Simulation summary

According to PBEsol, Zn substituting for Al in InGa2AlAs4 [Amm2] (1 in 4) has a theoretical largest energy gap near the Fermi level of 0.321 eV and a theoretical E_gap (HOMO-LUMO) of 0.000 eV.
At the HSE06 level, an aluminum substitutional on gallium in pyroxene-type BiGaO3 (25% Al) shows a theoretical largest energy gap near the Fermi level of 3.247 eV and a theoretical E_gap (HOMO-LUMO) of 3.247 eV.
According to r2SCAN+rVV10, a neutral cadmium-on-tin antisite (site 3 of 3) in Cd2Sn3ZnO6 [Cm, monoclinic] (24-atom cell) has a theoretical largest energy gap near the Fermi level of 0.431 eV and a theoretical E_gap (HOMO-LUMO) of 0.000 eV.
According to HISS, InGaF6 [R-3] has a theoretical largest energy gap near the Fermi level of 8.317 eV and a theoretical E_gap (HOMO-LUMO) of 8.317 eV.